{"compound": "ZrCo₂Ni₄", "system": "(101) film, thickness: approx. 11 Å, indexing: ordered cell, substitution: Au for outermost Ni", "method": "DFT (PBEsol)", "calculated electronic band gap [eV]": 0.00}